According to RPBE on r2SCAN geometries, Na-for-Ta substitution in amorphous TaC (mean over sites) (remark: not checked against measurements; a learned potential made the glass; some hops differ from the host atom's; sites were chosen for an easy hop of the host's atom) has a binding energy to a neighbouring Ta vacancy (positive if they attract) of 0.33 eV.